Simulation summary

| crystal | symmetry | system | functional | remark | enthalpy of formation [eV/atom] |
|---|---|---|---|---|---|
| WTaCN | Cm, #8 | - | PET-MAD-S 1.6 (machine-learned potential) | - | -0.6 |
| Sn3Ge2Si | P3m1, #156 | - | PBEsol | - | 0.1 |
| hexagonal rhenium diboride | - | - | RPBE | doubtful: it includes the strain energy of another functional's geometry | -0.4 |
| Al3TiO6 | R3, #146 | - | PBEsol | - | -3.0 |
| C15 Ni2Hf | Fd-3m, #227 | - | vdW-DF-C09 | - | -0.5 |
| Hf2TeSeS2 | - | sheet | PBEsol | - | -1.3 |
| B20 manganese monogermanide | - | - | rSCAN | doubtful: it includes the strain energy of another functional's geometry | -0.1 |
| Ga2AsI | Cm | - | PET-MAD-S 1.6 (machine-learned potential) | doubtful: it includes the strain energy of another functional's geometry | -0.2 |
| RuCo | P2/m | - | PW91 | doubtful: it includes the strain energy of another functional's geometry | 0.2 |
| Cu4AgNi | Cm, #8 | - | PBE | - | 0.1 |
| Ga2Cu2S3Se | C2, #5 | - | PW91 | doubtful: it includes the strain energy of another functional's geometry | -0.6 |
| SiGe7 | P-43m, #215 | - | PET-MAD-S 1.6 (machine-learned potential) | - | 0.0 |